Simulation summary

AlSnO(BO3) (Pnma); r²SCAN; ΔE<sub>f</sub> -2.54 eV per atom
Cs4Mn3Cl10 (I4/mmm); r²SCAN+U+rVV10; electron effective mass 1.20 m_0
RhSCl (P3m1); r²SCAN+rVV10; electric field gradient V<sub>zz</sub> at Rh -3.55 ×10²¹ V/m²; η of the EFG at Rh 0.00; electric field gradient V<sub>zz</sub> at S -9.90 ×10²¹ V/m²; η of the EFG at S 0.00; magnitude of C<sub>Q</sub>(S) 16.6 MHz; highest S NQR frequency 8.30 MHz
Cs<sub>2</sub>Co<sub>2</sub>PaO<sub>6</sub> (P2<sub>1</sub>/m); r²SCAN+U; E<sub>hull</sub> 79 meV atom⁻¹; ρ 5.64 g cm⁻³; formation enthalpy with spin-orbit coupling -2.209 eV per atom